HSE06 on r2SCAN geometries run on amorphous InZnO_x (In/Zn = 2/1), Zn atom (bonded to 5 O; to 4 O without the defect; 3.82 Å from the defect) at interstitial H (charge +1; as a hydroxyl; nearest metals In at 2.6 Å, In at 2.6 Å, In at 2.7 Å, Zn at 2.8 Å and Zn at 2.9 Å) (remark: such values missed their lab check; a learned potential made the glass) finished: ⁶⁷Zn quadrupole coupling C_Q (eQV_zz/h) = -20.5 MHz
HSE06 on r2SCAN+rVV10 geometries run on GaSe-type Ga₂SSe homobilayer with S-terminated inner faces and Se-terminated outer faces in AbbA BccB stacking, Ga pairs in the middle of each layer, site letters run upward through the stack, cations lowercase and anions uppercase (remark: not checked against measurements) finished: VBM relative to the vacuum level above (at 0.14 of the way from Γ to K) = -6.137 eV, projected weight of the highest-energy valence band state on layer 1 from the bottom = 50 %, projected weight of the highest-energy valence band state on layer 2 from the bottom = 50 %, E_CBM(M) − E_vac (top side) = -3.461 eV, fraction of the CBM state localized on layer 1 from the bottom = 48 %, fraction of the CBM state localized on layer 2 from the bottom = 52 %
LAK on r2SCAN geometries run on amorphous In-Ga-Zn-O (In:Ga:Zn = 2:3:1), Zn atom (bonded to 5 O at 1.93 to 2.20 Å), quenched, defect-free, sample ID 5 (remark: such values missed their lab check; a learned potential made the glass) finished: ⁶⁷Zn quadrupole coupling C_Q (eQV_zz/h) = -21.7 MHz
binary-encounter-Bethe (BEB) theory on G0W0 levels//ωB97X-D3(BJ) run on gaseous Ru(EtCp)Et, name: ethyl(ethylcyclopentadienyl)ruthenium (remark: not checked against measurements) finished: electron-impact TICS at 50 eV = 31.7 Å², electron-impact TICS at 70 eV = 33.0 Å², electron-impact TICS at 100 eV = 31.7 Å², electron-impact TICS at 200 eV = 24.9 Å², electron-impact TICS at 500 eV = 14.5 Å², electron-impact TICS at 1000 eV = 8.74 Å²
ωB97X-D3(BJ) run on reactant-side complex in the gas-phase protolytic ligand exchange ReF₆ + (CH₃)₂NNH₂ → Re(CH₃N(CH₃)NH)F₅ + HF, in the doublet electronic state finished: H–F distance (bond formed in the reaction) = 1.97 Å, bond order (Mayer) of the H–F bond formed on going from reactants to products = 0.00
DD-PBE0 on HSE06 geometries run on 3C-SiC (F-43m), Au on Si's site, 3C polytype, charge -1, spin 1, about C3v symmetry, nucleus: Au with 4 C at 2.11 to 2.14 Å, part of the defect and with the most spin (remark: transition-metal guests' couplings missed their lab check; the ground state is unsure; the orbital term is left out, and may be large) finished: ¹⁹⁷Au isotropic hyperfine coupling constant = -56.6 MHz, gold-197 anisotropic hf parameter b (A∥ = a + 2b) = -10.5 MHz
RPBE//rev-vdW-DF2 run on elementary step MoBr₄* → MoBr₃* + Br* on Si-terminated MoSi₂(10-11) (hexagonal phase) (remark: the surface itself rearranges; it probably has a faster way to split) finished: activation energy from the adsorbed reactant = 0.10 eV, TS energy vs. gas-phase reactant = -1.21 eV
RPBE ΔSCF on r2SCAN+rVV10 geometries run on bare TiN(100), Si atom (bonded to 2 Cl, and to N and Ti of the surface) of intact adsorbed SiCl2, coverage 0.86 per nm² (remark: its lab check passed, but had no case like this) finished: Si 2p3/2 binding energy (referenced to the Fermi level, calibrated to one measured line) = 101.07 eV
r²SCAN run on Ti₂AlC (titanium aluminum carbide) (P6₃/mmc), Ir(Al) (remark: not checked against measurements) finished: Ir impurity formation energy, referenced to bulk Ir and bulk Al = 0.45 eV
LC-ωPBE-D3(BJ)/SMD//B3LYP-D4 run on the aqueous cleavage of the Si-Si bond of Si(SiH3)(OH)2-SiH3 (a cluster model of silicon) by F⁻, no further explicit waters, etchant at 1 mol/L, associative path (remark: this method missed its lab check; with so few waters the separated reactants lie too high, so the etchant seems too reactive) finished: Gibbs free energy of the product complex relative to the separated reactants at 25 °C = -122.6 kJ/mol
harmonic transition-state theory on RPBE//rev-vdW-DF2 run on reaction Ir(hfac)* + H* → Ir* + Hhfac* on Ir(111), Hhfac: hexafluoroacetylacetone (enol), hfac: hexafluoroacetylacetonate (remark: only an estimate, as no saddle converged) finished: log10 of the site-normalized forward rate constant in s⁻¹ at unit coverages, 200 °C = -20.3, log10 of the site-normalized forward rate constant in s⁻¹ at unit coverages, 300 °C = -14.9, log10 of the site-normalized forward rate constant in s⁻¹ at unit coverages, 400 °C = -11.2, log10 of the reverse rate constant in s⁻¹ at 300 °C, per site at unit coverages = 3.5
r2SCAN+rVV10 run on (0001)-oriented wurtzite-type AlN between Ru(0001) electrodes at zero bias, 8 cation planes thick, hcp Ru strained to fit the film, abrupt single-domain model, with 1 N added for each outermost cation at its top interface, polarized toward the top interface (remark: not checked against measurements; includes any change in the interface's reconstruction) finished: uncorrected N incorporation energy at the stoichiometric interface, referenced to N₂ at 0 K = -0.97 eV per N added
r2SCAN on PBEsol geometries run on Ni-Al compound NiAl (Pm-3m), random distribution of Ru on the Ni sublattice, 11.8 defects per 100 lattice sites, i.e. 24% of the Ni sublattice finished: approximate Ni share of the projected DOS at the Fermi level = 71 %, approximate Al share of the projected DOS at the Fermi level = 6 %, approximate Ru share of the projected DOS at the Fermi level = 23 %
rev-vdW-DF2 run on CCCHC(CF₂)O* → CCCHC(CF)O* + F* step on the (101) face of Al/Cu-terminated θ-CuAl₂ finished: d_TS(C-F), breaking bond = 1.73 Å, ν‡ (magnitude of the imaginary frequency, fixed slab) = 139 cm-1, net QTAIM charge on the adsorbate in the transition state = -4.20 e, ZPE correction to the forward barrier = -0.08 eV
HSE06 on r2SCAN geometries run on amorphous Ga2O3, Ga atom (bonded to 5 O; 3.87 Å from the defect) at interstitial H (charge -1; as a hydroxyl; nearest metals Ga at 2.4 Å, Ga at 2.5 Å, Ga at 2.7 Å, Ga at 2.9 Å and Ga at 3.2 Å) (remark: such values missed their lab check; a learned potential made the glass; metals trap two of the electrons; includes a lasting rearrangement of the glass) finished: nuclear quadrupole coupling constant C_Q of ⁷¹Ga = 16.5 MHz
r2SCAN+rVV10 run on one Au adatom on the Rh(111) surface biaxially compressed by 1.5% (remark: this method missed its lab check on metal adatoms; the slab's magnetism may be an artefact) finished: energy of adsorption from the free atom (negative for stable adsorption) = -3.431 eV
r2SCAN+rVV10 on rev-vdW-DF2 geometries run on bare Ta(110), ordered monolayer of the phosphonic acid C2H7O3P (R-PO(OH)2 → RPO3H* + ½ H2, R = ethyl), 5.21 molecules per nm², 2 per cell (remark: this kind of calculation missed its lab check; such changes were mostly too negative) finished: work function shift relative to the uncoated surface = -3.04 eV
r2SCAN-D4 on a saddle from the learned potential OrbMol-v2 run on silylation channel of the gas-phase CrO₂Cl₂ + SiH₂Cl₂ reaction leading to CrO₂(SiHCl₂)Cl + HCl (remark: not checked against measurements; DFT didn't confirm this saddle) finished: singlet TS electronic energy with respect to the isolated reactants = 129.7 kJ/mol
RPBE run on WC (P-6m2), WC-type structure, in uniaxial strain normal to (11-20), lateral lattice held (remark: not checked against measurements) finished: uniaxial-strain ideal strength σ_ideal at the first Cauchy stress maximum = 70.9 GPa, engineering strain corresponding to the ideal tensile strength = 27 %
r2SCAN with a full core hole run on amorphous In-Ga-Zn-O (In:Ga:Zn = 2:1:1), mean spectrum of 8 random O atoms, sample 8, generated by quenching, no defect introduced, smeared by 1 eV, energy axis anchored to the peak position measured for ZnO (remark: such values missed their lab check; a learned potential made the glass) finished: O K-edge absorption threshold (taken at a cross-section of 0.25 Mb) = 532.19 eV, O K-edge XAS centroid (528–548 eV) = 538.48 eV, photon energy hν of the single maximum in the O K-edge photoabsorption cross-section = 534.0 eV
r²SCAN run on an O vacancy near the interface of HfSiO4 on Si(001), 7.4 Å into the amorphous HfSiO4 from interface 2, the lower (001) face of Si against HfSiO4, at a site bonded to 1 Hf + 1 Si (remark: one site in one model; a metastable level in HSE06; not converged with the cell's size; a lower structure may be missing; the same calculation in HSE06 missed its lab check) finished: (+2/+1) charge transition level above the Si VBM = 0.14 eV
binary-encounter-Bethe (BEB) theory on Hartree-Fock orbitals with an ωB97M-V threshold run on gaseous SnEtCl, name: chloro(ethyl)tin (remark: this method missed its lab check) finished: σ_max (total electron-impact ionization) = 13.1 Å²
r²SCAN run on α-quartz SiO₂ (P3₂21), Mg(Si)–P(Si), net magnetization 1 μB (q = +2), 0 μB (q = +1) (remark: it has rearranged away from the named sites; the spin is unsure; one charge would lose its carrier to a band; this method missed its lab check) finished: transition level ε(+1/+2) measured from the VBM = -0.14 eV, transition level ε(+1/+2) measured down from the CBM = 6.75 eV
harmonic transition-state theory on RPBE//rev-vdW-DF2 run on the reaction CH3CH2OH* → CH2CH2OH* + H* on Pt(111) finished: log10 of the reverse rate constant in s⁻¹ at 300 °C, per site at unit coverages = 5.8, log10 of the reactive sticking probability at 300 °C = -13.9